Simulation summary

TiNiSi₂ (titanium nickel silicide) in Pmmn, No. 59, (100)-oriented surface, 3.8 Å thick film; DFT-PBEsol; surface energy per unit area: 1.61 J m⁻²
TlGaPAs in P3m1, (11-20) surface, 8.2 Å film; DFT (LDA); theoretical band gap E_g: 0.97 eV
MgCdTe2 in R3m, (11-20) surface, 7.0 Å film; PBE+D3 (remark: doubtful: it includes the strain energy of another functional's geometry); surface energy per unit area: 0.41 J m⁻²
corundum V₂O₃, (0001)-oriented surface, 4.7 Å thick film; DFT-PBEsol; density of states N(E) averaged over approximately E_F ± 0.2 eV: 0.733 states/eV per atom; spin polarisation in the vicinity of the Fermi level: 63.07 %